DFT results

1. NbSe2 in R-3m: r2SCAN+rVV10 mean atoms-in-molecules (AIM) basin volume for Nb 13.4 Å3, mean atoms-in-molecules (AIM) basin volume for Se 27.1 Å3
2. Sr6ZnBi2 in P-62m: r2SCAN+rVV10 plasma frequency ωp 1.58 eV, Fermi-surface rms average of vF 2.66 ×10⁵ m/s, bulk resistivity × electron mean free path 64.4 ×10⁻¹⁶ Ω m², minimum plasma frequency 1.31 eV, ωp,max 2.01 eV, ρλ product along the best axis 42.7 ×10⁻¹⁶ Ω m²